With r2SCAN ΔSCF, we obtain for interstitial H (H_i) in cubic ZnSe (charge +1, atom: Se with 1 H at 1.48 Å and 3 Zn at 2.53 Å, 1.5 Å from the defect) (remark: such values missed their lab check, which had only other elements) a core-level Se 3d binding-energy shift (relative to the perfect crystal) of 1.45 eV, an initial-state part of the Se 3d shift (relative to the perfect crystal) of 1.26 eV and a final-state (screening) part of the Se 3d shift (relative to the perfect crystal) of 0.19 eV.